{"compound": "Ta4CrCo7", "space_group": "Cm", "system": "close pair", "method": "GGA-PBEsol", "shortest distance between the two Cr atoms [Å]": 2.354}